Crystal & Space group & Theory & Result \\
\hline
InAlGaP$_3$ & Cc & r²SCAN & density 3.825 g/cm³; mean distance to the nearest neighbour 2.391 Å; lattice constant a 6.864 Å; lattice constant b 11.90 Å; lattice constant c 6.861 Å; β of the conventional cell 109.4 ° \\
LiCuGa$_2$Se$_4$ & I$\bar{4}$2m & r²SCAN & mean electron effective mass 0.15 m_e \\
W2Ru5Ir & Amm2 & r²SCAN & density of states within about 0.2 eV of the Fermi level 0.803 states/eV per atom \\
BaBO$_3$ & P1 & SCAN+rVV10 & formation energy -2.67 eV/atom \\